PBEsol run on ordered W0.5Mo0.5S2, two-dimensional structure, keeping the WMoSe4 lattice (remark: without LO-TO splitting) finished: top zone-centre optical mode = 438 cm-1
WC run on YScAl2N4 [R-3m] finished: hole eff. mass (directional harmonic avg.) = 0.454 m_e
PBE run on tetragonal ReK2F4Cl2 [P4/mmm, #123], at a pressure of 1.5 GPa (remark: doubtful) finished: shortest Cl–neighbor distance in the first coordination shell = 2.992 Å, longest center-to-vertex distance in the Cl coordination polyhedron = 2.999 Å
MACE-MPA-0 (machine-learned potential) run on orthorhombic PtCoFe2 [Pmmm, #47] (remark: without LO-TO splitting) finished: top zone-centre optical mode = 218 cm-1